Simulation summary

Ga₄Sb₃As in I4̄2m, no. 121, (1 1 0) slab, terminated by Ga₂SbAs over Ga, from the bulk band edges by DFT-HSE06 → ionization potential 4.85 eV
chromium difluoride dioxide in P2₁/c, no. 14, (0 0 1) slab, terminated by F over O, from the bulk band edges by DFT-HSE06 → ionization potential 10.24 eV